A Ga atom (neighbours O at 1.81, 1.85, 1.85 and 1.86 Å; nearest metal Zn at 2.69 Å; 2.07 Å from the defect) at an O vacancy (charge +2; the missing O was bonded to 3 Ga and 1 Zn; nearest metals Ga at 2.1 Å, Zn at 2.3 Å, Ga at 2.4 Å, Ga at 2.4 Å and Ga at 3.1 Å) in reduced-density amorphous InGaZnO4 (ρ = 5.53 g cm⁻³) was studied in r2SCAN (remark: such values missed their lab check; a learned potential made the glass), where its ⁷¹Ga quadrupolar coupling constant C_Q equals -9.7 MHz and its asymmetry parameter η of the electric field gradient tensor equals 0.69.